Simulation summary

compound, space group, case, theory, remark, result
polar orthorhombic hafnium dioxide, Pca21, "tantalum substituting for hafnium, net spin 1 μB at charge -4 and 0 μB at charge -5", DD-r2SCAN + one-dimensional multiphonon theory with HSE06 coupling, "an unsure charge correction; the repulsion is overstated; such values missed their lab check badly, and real capture can be far faster", "σ_n (direct multiphonon, 300 K, q = -4) 4.4e-22 cm²"
isolated neutral Cl–Cd atom pair, -, "lowest electronic state found, head-on collision, by centre-of-mass energy", scalar-relativistic PBE0, not checked against measurements, minimum approach distance at an energy of 1 eV 1.838 Å; minimum approach distance at an energy of 3 eV 1.742 Å; minimum approach distance at an energy of 10 eV 1.560 Å; minimum approach distance at an energy of 30 eV 1.328 Å; minimum approach distance at an energy of 100 eV 1.041 Å; minimum approach distance at an energy of 300 eV 0.806 Å
gas-phase reaction e + RuOCl3 → RuOCl2 + Cl⁺ + 2e, -, -, CCSD(T)//ωB97X-D3(BJ), not checked against measurements; some of this molecule's thresholds have a large triples correction; a ground state's spin is unsure; spin-contaminated, thermochemical onset at 0 K 15.12 eV
amorphous In-Ga-Zn oxide (In:Ga:Zn = 3:1:1), -, "In atom (bonded to 5 O at 2.10 to 2.24 Å), defect-free, quenched sample 4", r2SCAN with semicore states, "such values missed their lab check, which had only other elements; a learned potential made the glass", QCC C_Q for In-115 185 MHz
"FE BaTiO3 (tetragonal, P4mm, (001) orientation) between the Rh-terminated faces of two RhAl(001) electrodes shorted together", -, "17 cation planes thick, ending in BaO, CsCl-type RhAl strained to fit the film, abrupt single-domain model", RPBE on r2SCAN+rVV10 geometries, the same calculation in r2SCAN+rVV10 missed its lab check; the electrode is strained by up to 5.7%; includes any change in the interface's bonding, Φ_n(P away from electrode) − Φ_n(P toward electrode) -0.06 eV
F-atom loss on electron ionization of gaseous BF2Cl (products: BFCl⁺ + F + 2 e⁻), -, -, B2GP-PLYP-D3(BJ)//ωB97X-D3(BJ), not checked against measurements, thermochemical onset at 0 K 15.01 eV
(2×1)-reconstructed Si0.5Ge0.5(100) with each dimer atom capped by a single H, -, "O atom (bonded to 2 Si of the surface) of reacted MoO2Cl2 (split into Cl2HMoO (with H from the slab, on Ge) and O (on Si)), coverage 0.82 per nm²", r2SCAN ΔSCF on r2SCAN+rVV10 geometries, "its lab check passed, but had no case like this; one random arrangement of the alloy; other products may be lower", "O 1s core-level binding energy (CLBE, from the surface's pre-adsorption vacuum level, aligned to one measured peak) 535.76 eV"
MgZn2-type KAu2, -, r2SCAN structure, r2SCAN + spin-orbit coupling + Boltzmann transport with a constant mean free path, the same calculation in r2SCAN missed its lab check, "ordinary Hall coefficient for B ∥ a and ω_cτ ≪ 1 at 295 K (R_H < 0 for electrons) -0.613 ×10⁻¹⁰ m³/C; normal Hall coefficient at 295 K in a weak magnetic field parallel to c (negative for n-type conduction) -5.10 ×10⁻¹⁰ m³/C; ordinary Hall effect (OHE) coefficient averaged over orientations at 295 K (weak field, negative for electrons) -2.11 ×10⁻¹⁰ m³/C"
"methylated amorphous SiO2 as a model for SiOCH, with 2.8 Si–CH3 nm⁻² and 1.4 OH nm⁻²", -, "reaction O-H* + TiCl4 → O-TiCl3* + HCl, 1.45 nm² cell, gas at 10 Pa", transition-state theory on HSE06-D3(BJ)//r2SCAN+rVV10, not checked against measurements; one patch of a glass that a learned potential made; the slab may have a lower form, "E_a for desorption of the gaseous product (Arrhenius, 250 °C) 0.28 eV; log10 of the rate coefficient for desorption of the gaseous product in s⁻¹ at 250 °C 11.6"
an O vacancy near the interface of amorphous HfO2 on amorphous In2O3, -, "2.6 Å into the amorphous In2O3 from interface 2, at a site bonded to 4 In, Fermi level at the VBM of amorphous In2O3, against O2 molecules", HISS, one site in one model; not converged with the cell's size; a lower structure may be missing; not checked against measurements, formation energy for a defect charge of +2 -4.29 eV
MoH2(EtCp)2 adsorbed on Mo(110), -, -, optB88-vdW//rev-vdW-DF2, the same calculation in rev-vdW-DF2 missed its lab check, "surface binding energy of the adsorbate, E_b (negative if bound) -4.59 eV; formation energy relative to Mo(s), CH4(g) and H2(g) 9.35 eV"
diamond cubic elemental silicon, Fd-3m, "substitutional cobalt atom, charge 0, spin 1/2, about C3v symmetry, nucleus: Co with 4 Si at 2.31 to 2.33 Å, part of the defect and with the most spin", PBEsol on HSE06 geometries, not checked against measurements; not fully relaxed; another electronic state than HSE06's; may be spin-contaminated, cobalt-59 electric quadrupole coupling constant eQV_zz/h -63.1 MHz
InF3(01-12) surface, -, "reaction In(acac)2* + F* + Sn(acac)2(g) → In(acac)3* + SnF(acac)(g) at a top In atom (originally bonded to 6 F), 1.17 nm² cell", HSE06-D3(BJ)//r2SCAN+rVV10, not checked against measurements; a state may be metastable; crowded by its periodic images, ΔE_uptake of the ligand 0.91 eV
"initially bare TiN(100), then modified (N replaced by O: 8.4 per nm²)", -, "recoil ejection of Ti from the surface, kick along the outward normal to the Ti atom, which has 2 Ti-N and 3 Ti-O bonds to the surface and lies 0.36 Å below the highest atom, 0.71 nm² cell at 0 K", RPBE on r2SCAN geometries, not checked against measurements; the free atom's calculated spin isn't the real one's, single-point removal energy of neutral Ti with no geometry optimization 6.50 eV
trimethyl(pyrrolidino)silane adsorbed on bare Ru(0001), -, "coverage 0.99 per nm², intact", r2SCAN+rVV10, -, shortest N_ads–Ru_surf bond distance 2.41 Å; largest-magnitude change in Si-N bond length on adsorption (signed) 0.082 Å; largest-magnitude change in C-N bond length on adsorption (signed) 0.043 Å; largest-magnitude change in C-H bond length on adsorption (signed) 0.017 Å
amorphous InGaZnO4, -, "O atom (bonded to 1 In, 1 Ga and 1 Zn; 2.96 Å from the defect) at an O vacancy holding one H (charge -1; as H on metal; the missing O was bonded to 1 In, 1 Ga and 1 Zn; nearest metals Zn at 2.0 Å, In at 2.1 Å, Ga at 2.2 Å, Ga at 2.6 Å and Ga at 2.9 Å)", r2SCAN, "such values missed their lab check; a learned potential made the glass; it may ionize in a larger cell; metals trap two of the electrons, and in HSE06 such forms are almost never as stable as charge +1", ¹⁷O C_Q 5.52 MHz; asymmetry parameter of the nuclear quadrupole interaction 0.50
CH3CHO adsorbed on Al/Co-terminated CoAl(110), -, -, r2SCAN+rVV10//rev-vdW-DF2, the same calculation in rev-vdW-DF2 missed its lab check; the slab's lower magnetic state isn't used, "surface binding energy of the adsorbate, E_b (negative if bound) -1.87 eV; E_form (ref. CH4(g), H2O(g), H2(g)) 1.00 eV"
copper, Fm-3m, "pair of substitutional fluorine (replacing copper) and interstitial hydrogen atoms, 108-site supercell, 2.76 Å apart, sharing 3 host neighbours, H beside 6 Cu", PBEsol on rescaled r2SCAN geometries, not checked against measurements, binding energy of the complex (positive if association is favoured) 0.053 eV
gaseous BH3(NCMe), -, name: (acetonitrile)trihydridoboron, ωB97X-D3(BJ), -, B partial atomic charge (Hirshfeld) -0.07 e; stockholder (Hirshfeld) charge on each H atom attached solely to the central B -0.09 e; Hirshfeld charge on the acetonitrile ligand 0.33 e
S substituting for Si at the coincidence interface of tetragonal MoSi2(110) with Ti(0001), -, "substituting for Si 0.5 Å from the interface plane, one solute atom per 0.71 nm², matched at 4:9 surface cells, rotated by 0.1°, Ti strained by 2.8% and 2.5%", r2SCAN, "not checked against measurements; an idealized interface, with no sites tried inside the Ti; a lower structure may exist; a lower, rearranged form isn't counted", ΔE_seg from a substitutional site in bulk MoSi2 (negative = attractive) -1.61 eV
cobalt metal, P63/mmc, "brittle cleavage along a (0001) sheet of Ni solutes occupying Co lattice sites, 4.78 Ni per nm² or 1 per 4 primitive cells of the plane, neutral cell, cut between atomic planes 1.98 Å apart", PBEsol, not checked against measurements, W_sep(with Ni) − W_sep(pure) per Ni atom for rigid cleavage -0.08 eV; σ_max of the rigid traction–separation curve 35.9 GPa; relative change in cohesive strength (peak traction) vs. the pure crystal -1.2 %
wurtzite GaN with Y on 8.33% of the cation sites, -, "(0001) film at -2% biaxial strain, one quasi-random Ga44Y4N48 cell, uniform polarization reversal through the layered hexagonal structure", LDA, -, P_sp (half the switching charge along c) 138.8 μC cm⁻²
gas-phase reaction Al3H3(CH3)6 → 3 AlH(CH3)2, -, -, r2SCAN+rVV10//PBE0-D3(BJ), not checked against measurements, ΔH_d at 298 K (dissociation) 259.6 kJ/mol
CoCl2(10-14), -, "reaction Co* + Cl* + H2(g) → CoH* + HCl(g) at a top Co atom (originally bonded to 5 Cl), 1.49 nm² cell", r2SCAN+rVV10, not checked against measurements; another spin state is close in energy, ΔE_uptake of the ligand 1.83 eV